Calculated properties

formula  symmetry  functional  remark  energy of mixing from NaAuPb and NaPdPb in the Fmmm structure [meV/atom]
Na$_{2}$PdAuPb$_{2}$  F222  PBE  doubtful: it includes the strain energy of another functional's geometry  -5.196